At the DFT-PBEsol level, CsCaMnCl<sub>6</sub> [C2] shows an E<sub>f</sub> of -1.74 eV/atom. According to DFT-PBEsol, Rh<sub>2</sub>As<sub>2</sub>TeSe [P2<sub>1</sub>] has an E<sub>f</sub> of -0.55 eV/atom. According to r2SCAN+D3(BJ), a sheet of HgGaTeI [P3m1] (1 layer) has an E<sub>f</sub> of -0.39 eV/atom. According to PET-OMat-S (machine-learned potential), La<sub>8</sub>Au<sub>6</sub>LiCu [Fmm2] has an E<sub>f</sub> of -0.64 eV/atom. According to DFT-PBEsol, Mg2HgS3 [Fdd2] has an E<sub>f</sub> of -1.01 eV/atom. At the DFT-PBEsol level, La<sub>2</sub>Pd<sub>4</sub>P<sub>3</sub> [I-4m2] shows an E<sub>f</sub> of -1.15 eV/atom. According to DFT-PBEsol, Mn<sub>3</sub>Fe [P6<sub>3</sub>/mmc] has an E<sub>f</sub> of -0.06 eV/atom. According to DFT-PBEsol, La<sub>3</sub>Cu<sub>2</sub>Zn [P4/mmm] has an E<sub>f</sub> of -0.14 eV/atom.